DFT results

compound; symmetry; method; λ_dip (reflectance) [nm]; R_min at the reflectivity dip [%]
Y2Pt4AgGa3 intermetallic; No. 115; r²SCAN; 420; 38